* C14H6K2O18Tb2 (space group P-1), C vacancy, site 2i at 0.47 0.66 0.96: r²SCAN+rVV10 with HSE06 band edges (remark: further charges may be stable; 4f levels left out) transition level above valence band (+1/0) 0.99 eV, transition level below conduction band (+1/0) 3.54 eV
* ScFeC2 (space group P4/nmm, tetragonal): DFT (r2SCAN) nearest neighbours (C–C) 1.38 Å, nearest neighbours (Fe–C) 2.11 Å, nearest neighbours (Sc–C) 2.20 Å